Compound & Space group & System & Theory & Result \\
\hline
HfNi₂Si₂ & I4/mmm, tetragonal & Pd incorporated on the Si sublattice, 5.56% Pd doping & DFT-r2SCAN & a-axis lattice constant 3.733 angstrom; c lattice constant 9.665 angstrom; mean distance between the dopant and its 5 nearest neighbours 2.421 angstrom; change in average atomic volume 0.933 % \\
La3Bi2S & P-3m1 & Se substituting for S, 1 in 4 & DFT-r2SCAN & a-axis lattice constant 4.548 angstrom; c lattice constant 11.11 angstrom; mean distance between the dopant and its 6 nearest neighbours 3.126 angstrom; change in average atomic volume 0.914 % \\
Re₂Pd₅Cu & I4/mmm, tetragonal & - & DFT-PBEsol & a-axis lattice constant 5.432 angstrom; c lattice constant 7.659 angstrom; density 14.23 g/cc; mean nearest-neighbour distance 2.712 angstrom; average distance from Re to its 12 nearest neighbors 2.713 angstrom \\
AgCuCdSiTe₄ & I4̄, tetragonal & Pb incorporated on the Cu sublattice, 20% Pb doping & DFT-r2SCAN & a-axis lattice constant 6.315 angstrom; c lattice constant 12.37 angstrom; mean distance between the dopant and its 4 nearest neighbours 3.089 angstrom; change in average atomic volume 3.839 % \\
Mo₉Pt₂Ag & P2/m, monoclinic & W incorporated on the Mo sublattice (site 2 of 4), 1/18 substitution & DFT-r2SCAN & a-axis lattice constant 5.600 angstrom; b 3.951 angstrom; c lattice constant 8.857 angstrom; mean distance between the dopant and its 12 nearest neighbours 2.802 angstrom; change in average atomic volume 0.080 % \\
Sr₂MgZn & Fm3̄m, cubic & Ag incorporated on the Mg sublattice, 1/8 substitution & DFT-r2SCAN & a-axis lattice constant 8.042 angstrom; mean distance between the dopant and its 8 nearest neighbours 3.379 angstrom; change in average atomic volume -1.503 % \\
CsCl-type neptunium arsenide & Pm3̄m, cubic & - & DFT-PBEsol & a-axis lattice constant 3.433 angstrom; density 12.80 g/cc; mean nearest-neighbour distance 2.973 angstrom; smallest interatomic separation 2.973 angstrom \\
L11 PtCu & R3̄m, rhombohedral & Li incorporated on the Pt sublattice, 1/16 substitution & DFT-r2SCAN & a-axis lattice constant 2.716 angstrom; c lattice constant 12.69 angstrom; mean distance between the dopant and its 12 nearest neighbours 2.647 angstrom; change in average atomic volume -0.787 % \\
atokite (Pd₃Sn) & - & Mn incorporated on the Pd sublattice, 1/24 substitution & DFT-r2SCAN & a-axis lattice constant 4.004 angstrom; mean distance between the dopant and its 12 nearest neighbours 2.823 angstrom; change in average atomic volume 0.093 % \\
Ti₃NTe & Cmcm, orthorhombic & - & DFT-r2SCAN & a-axis lattice constant 3.367 angstrom; b 11.12 angstrom; c lattice constant 8.027 angstrom \\
MnAl₁₂ & Im3̄, cubic & Zn incorporated on the Mn sublattice, 1/4 substitution & DFT-r2SCAN & a-axis lattice constant 7.450 angstrom; mean distance between the dopant and its 12 nearest neighbours 2.760 angstrom; change in average atomic volume 1.432 % \\
Sr3Mg2Al4 & C2/m & - & DFT-PBEsol & a-axis lattice constant 11.71 angstrom; b 4.823 angstrom; c lattice constant 9.354 angstrom; density 2.818 g/cc; mean nearest-neighbour distance 2.963 angstrom; cell angle beta (conventional cell) 110.6 deg \\
RuFeCoGa & F4̄3m, cubic & Ni incorporated on the Co sublattice, 1/8 substitution & DFT-r2SCAN & a-axis lattice constant 5.845 angstrom; mean distance between the dopant and its 8 nearest neighbours 2.549 angstrom; change in average atomic volume -0.005 % \\
Pt₃AuZn₄ & P4/mmm, tetragonal & - & DFT-r2SCAN & a-axis lattice constant 2.862 angstrom; c lattice constant 14.21 angstrom \\
In₃P₂As & Pmm2, orthorhombic & Ge incorporated on the As sublattice, 1/4 substitution & DFT-r2SCAN & a-axis lattice constant 4.168 angstrom; b 12.70 angstrom; c lattice constant 6.037 angstrom; mean distance between the dopant and its 4 nearest neighbours 2.612 angstrom; change in average atomic volume 0.089 % \\
Pd2Ge3 & Pnma & - & DFT-r2SCAN & a-axis lattice constant 16.79 angstrom; b 3.237 angstrom; c lattice constant 6.340 angstrom; density 8.305 g/cc; mean nearest-neighbour distance 2.515 angstrom; smallest interatomic separation 2.514 angstrom \\